Calculated properties

r2SCAN gives Be2BaN2 in I4/mcm, No. 140 an E_form of -1.1 eV per atom.
Experiment gives SbF3 (orthorhombic, Ama2) a formation enthalpy of -915.5 kJ/mol, or -2.372 eV/atom (298 K). HSE06+D3 gives SbF3 in C2/c an E_form of -2.3 eV per atom.
optB86b-vdW predicts that Pd2LaSiP in I4mm, No. 107 has an E_form of -1.0 eV per atom.
HSE06 predicts that Ti2CdMgO6 in R3, No. 146 has an E_form of -2.7 eV per atom.
r2SCAN gives Nb3K4SbO12 in R-3m, No. 166 an E_form of -2.5 eV per atom.
HSE06 predicts that cadmium metaarsenate (CdAs2O6) in P-31m, No. 162 has an E_form of -1.3 eV per atom.
r2SCAN predicts that NiLaN in P4_2/mmc, No. 131 has an E_form of -1.0 eV per atom.
r2SCAN gives RhAgS2 in P-31m, No. 162 an E_form of -0.4 eV per atom.